At the r²SCAN level, a substitutional C impurity at the O site in tetragonal rutile SnO2 (charge +2, atom: O with 1 C at 1.28 Å and 2 Sn at 2.14 to 2.43 Å, 1.3 Å from the defect) (remark: the vacancy's electrons may be shared out unevenly) shows a ground-state Bader charge of O of -1.26 e and a shift in the QTAIM atomic charge of O from its value in the defect-free crystal of 0.03 e.
At the r2SCAN on r2SCAN+rVV10 geometries level, an O atom (in C5MoO5; bonded to C; 2.7 Å above the adsorbate-free surface's top heavy atom; one of 4 alike) of the adsorbed product of the step Mo(CO)6 → Mo(CO)5* + CO on NH2- and NH-covered beta-phase Si3N4(0001) (6.0 and 6.0 per nm², respectively) (coverage 0.67 per nm²) (remark: the product may have lower forms) shows a Bader charge on O in the ground state of -1.16 e, a Bader atomic charge q(O) in the core-hole final state, hole charge counted of -0.70 e, an extra electrons in the adsorbate's Bader volumes with the core hole relative to the ground state (overestimate of charge transfer) of 0.12 and a highest minus lowest initial-state O 1s core-level shift (CLS) among like atoms of 0.19 eV.
According to r²SCAN, the Al–Al complex (Al_Zr–Al_Zr) in ordered Hf0.5Zr0.5O2 in Pc (polar orthorhombic phase, Hf and Zr in alternate (001) planes, charge -2) has an atoms-in-molecules (AIM) charge of one oxygen atom 1.0 Å from the defect's center of -1.46 e, an atoms-in-molecules (AIM) charge of one oxygen atom 1.7 Å from the defect's center of -1.39 e, an atoms-in-molecules (AIM) charge of one oxygen atom 2.3 Å from the defect's center of -1.43 e, an atoms-in-molecules (AIM) charge of one oxygen atom 2.4 Å from the defect's center of -1.38 e, an atoms-in-molecules (AIM) charge of one hafnium atom 2.7 Å from the defect's center of 2.65 e and an atoms-in-molecules (AIM) charge of one oxygen atom 2.7 Å from the defect's center of -1.38 e.
At the r2SCAN on r2SCAN+rVV10 geometries level, an O atom (in ClMoO2; bonded to Mo; accepting an H bond from O; one of 2 alike) of the adsorbed product of the step O-H* + MoO2Cl2 → O-MoO2Cl* + HCl on (0001) face of SiC (4H polytype) bearing one OH per uppermost Si atom (coverage 1.02 per nm²) (remark: an idealized termination; the product may have lower forms; less sure, as electrons probably drifted into a level that the hole pulls down) shows a Bader atomic charge q(O) in the core-hole final state, hole charge counted of -0.52 e and an extra electrons in the adsorbate's Bader volumes with the core hole relative to the ground state (overestimate of charge transfer) of 0.32.